DFT results

r2SCAN+SOC predicts that F substituting for N in delta′-Ti2N (I41/amd) (1 in 10) (remark: doubtful: it includes the strain energy of another functional's geometry) has a substitution energy of 1.08 eV.
HSE06 predicts that tin incorporated on the aluminum sublattice (site 2 of 7) in intermetallic Hf5Al11 (#99) (sublattice concentration 1/22) (remark: doubtful: it includes the strain energy of another functional's geometry) has a substitution energy of 0.90 eV.